SnGe3S6 (space group P21) / r2SCAN / computed smallest direct band-gap energy Eg,dir 2.14 eV
AgAl3AsPS2 (space group Pmc21) / HSE06 / computed smallest direct band-gap energy Eg,dir 2.77 eV
Li2In5As3Te4 (space group I-4m2) / HSE06 / computed smallest direct band-gap energy Eg,dir 1.16 eV / computed energy gap including spin-orbit interaction 0.96 eV
NNdO5Ta2 (space group Pnma) / HSE06 (remark: 4f levels left out) / computed smallest direct band-gap energy Eg,dir 3.48 eV